When an ordered monolayer of the aminosilane C15H36N2Si (O-H* + R-SiMe2(NMe2) → O-SiMe2R* + HNMe2, R = 11-aminoundecyl) on α-quartz SiO2(0001) with 9.7 geminal silanols per nm² (3.25 molecules per nm², 2 per cell) is calculated with rev-vdW-DF2 (remark: this kind of calculation missed its lab check; such tilts were far too large), the average chain tilt angle with respect to the surface normal is 53.5 deg.
We ran rev-vdW-DF2 on an ordered monolayer of the alkene C8H7F9 (Si-H* + R-CH=CH2 → Si-CH2CH2R*, R = 1H,1H,2H,2H-perfluorohexyl) on H-terminated Si(111) (one H per surface Si atom) (packing density 3.13 molecules/nm², 2 per supercell) (remark: this kind of calculation missed its lab check; such tilts were far too large) and found that its average chain tilt angle with respect to the surface normal is 46.5 deg.
We ran rev-vdW-DF2 on an ordered monolayer of the carboxylic acid C9H18O2 (R-COOH → RCOO* + ½ H2, R = octyl) on bare WC(0001), ending in W (5.47 molecules per nm², 2 per cell) (remark: this kind of calculation missed its lab check; such tilts were far too large) and found that its average chain tilt angle with respect to the surface normal is 31.5 deg.
We ran rev-vdW-DF2 on an ordered monolayer of the sulfonic acid C6H6O3S (R-SO3H → RSO3* + H*, R = phenyl, H* on a surface anion) on bare tetragonal SrTiO3(001), TiO2-ended (packing density 4.95 molecules/nm², 3 per supercell) (remark: this kind of calculation missed its lab check; such tilts were far too large) and found that its average chain tilt angle with respect to the surface normal is 16 deg.
We ran rev-vdW-DF2 on an ordered monolayer of the alcohol C8H18O (R-OH → RO* + ½ H2, R = octyl) on bare Ir(111) (4.49 molecules per nm², 2 per cell) (remark: this kind of calculation missed its lab check; such tilts were far too large) and found that its average chain tilt angle with respect to the surface normal is 40 deg.
When an ordered monolayer of the carboxylic acid C8H8O2 (R-COOH → RCOO* + ½ H2, R = benzyl) on unmodified platinum (111) (packing density 4.28 molecules/nm², 2 per supercell) is calculated with rev-vdW-DF2 (remark: this kind of calculation missed its lab check; such tilts were far too large), the average chain tilt angle with respect to the surface normal is 65.5 deg.
When an ordered monolayer of the phosphonic acid C6H7O3P (R-PO(OH)2 → RPO3H* + H*, R = phenyl, H* on a surface anion) on clean MgO(100) surface (packing density 4.55 molecules/nm², 2 per supercell) is calculated with rev-vdW-DF2 (remark: this kind of calculation missed its lab check; such tilts were far too large; protons moved, so the layer isn't quite the equation's product; the molecules pull a cation off the surface, and may etch it), the average chain tilt angle with respect to the surface normal is 17 deg.
When an ordered monolayer of the carboxylic acid C19H38O2 (R-COOH → RCOO* + H*, R = octadecyl, H* on a surface anion) on uncovered (110) surface of GeO2 with the rutile structure (packing density 3.74 molecules/nm², 2 per supercell) is calculated with rev-vdW-DF2 (remark: this kind of calculation missed its lab check; sensitive to the slab's thickness; such tilts were far too large), the average chain tilt angle with respect to the surface normal is 48.5 deg.
We ran rev-vdW-DF2 on an ordered monolayer of the carboxylic acid C12H24O2 (R-COOH → RCOO* + H*, R = undecyl, H* on a surface anion) on clean GaN(10-10) surface (packing density 2.43 molecules/nm², 2 per supercell) (remark: this kind of calculation missed its lab check; such tilts were far too large) and found that its average chain tilt angle with respect to the surface normal is 66.5 deg.
We ran rev-vdW-DF2 on an ordered monolayer of the phosphonic acid C12H24F3O3P (R-PO(OH)2 → RPO3H* + H*, R = 12,12,12-trifluorododecyl, H* on a surface anion) on uncovered (110) surface of TiO2 with the rutile structure (packing density 3.92 molecules/nm², 3 per supercell) (remark: this kind of calculation missed its lab check; sensitive to the slab's thickness; such tilts were far too large; not every molecule is bonded to the surface; protons moved, so the layer isn't quite the equation's product) and found that its average chain tilt angle with respect to the surface normal is 41.3 deg.
When an ordered monolayer of the phosphonic acid C12H11O3P (R-PO(OH)2 → RPO3H* + ½ H2, R = biphenyl-4-yl) on unmodified silver (111) (packing density 3.97 molecules/nm², 2 per supercell) is calculated with rev-vdW-DF2 (remark: this kind of calculation missed its lab check; such tilts were far too large), the average chain tilt angle with respect to the surface normal is 35 deg.
We ran rev-vdW-DF2 on an ordered monolayer of the phosphonic acid C11H25O4P (R-PO(OH)2 → RPO3H* + H*, R = 11-hydroxyundecyl, H* on a surface anion) on adsorbate-free monoclinic ZrO2(-111) surface (packing density 4.51 molecules/nm², 2 per supercell) (remark: this kind of calculation missed its lab check; such tilts were far too large; a proton has passed between the heads, so the equation gives their average form) and found that its average chain tilt angle with respect to the surface normal is 36.5 deg.
When an ordered monolayer of the carboxylic acid C5H10O2 (R-COOH → RCOO* + H*, R = butyl, H* on a surface anion) on bare β-Ga2O3(010) (packing density 4.37 molecules/nm², 3 per supercell) is calculated with rev-vdW-DF2 (remark: this kind of calculation missed its lab check; such tilts were far too large), the average chain tilt angle with respect to the surface normal is 45.3 deg.
We ran rev-vdW-DF2 on an ordered monolayer of the sulfonic acid C8H18O3S (R-SO3H → RSO3* + H*, R = octyl, H* on a surface anion) on bare rutile SnO2(110) (3.11 molecules per nm², 2 per cell) (remark: this kind of calculation missed its lab check; sensitive to the slab's thickness; such tilts were far too large) and found that its average chain tilt angle with respect to the surface normal is 58 deg.
When an ordered monolayer of the carboxylic acid C8H8O2 (R-COOH → RCOO* + ½ H2, R = benzyl) on unmodified tantalum (110) (packing density 3.72 molecules/nm², 2 per supercell) is calculated with rev-vdW-DF2 (remark: this kind of calculation missed its lab check; such tilts were far too large; a carboxylate has bent over, and binds through its carbon too), the average chain tilt angle with respect to the surface normal is 40 deg.
We ran rev-vdW-DF2 on an ordered monolayer of the thiol C6H6S (R-SH → RS* + ½ H2, R = phenyl) on bare Nb(110) (5.21 molecules per nm², 2 per cell) (remark: this kind of calculation missed its lab check; such tilts were far too large) and found that its average chain tilt angle with respect to the surface normal is 12.5 deg.